Simulation summary

crystal, symmetry, case, theory, remark, ionization energy [eV], lab value
4H-tin disulfide, -, "nanosheet, number of layers: 3", DFT (LDA), doubtful, 6.62, SnS2 (P-3m1): ionisation energy 6.54 eV
tetradymite-type Sb2SeTe2, -, "nanosheet, number of layers: 2", DFT-HSE06, -, 4.91, -
disilicon dinitride oxide (Si2N2O), Cmc21, "(110)-oriented surface, 14.1 Å thin film", PBE+D4, -, 6.70, -
mercury telluride (HgTe), -, "(110)-oriented film, around 12 angstroms thick, outermost tellurium swapped out for selenium", DFT-PBE, -, 5.03, -
Cs4PBr(11-20) slab, R-3m, 15.6 Å thin film, DFT-r2SCAN, -, 1.78, -
SnGeO4, P-421m, "(100) surface, 6.9 Å film", DFT-PBEsol, -, 8.07, -
ε-indium monoselenide, P-6m2, "nanosheet, number of layers: 3", PBEsol+D3(BJ), -, 5.33, -
4H-germanium(0001) slab, P63/mmc, "slab thickness 6.6 Å, H-passivated", vdW-DF-C09, -, 4.60, -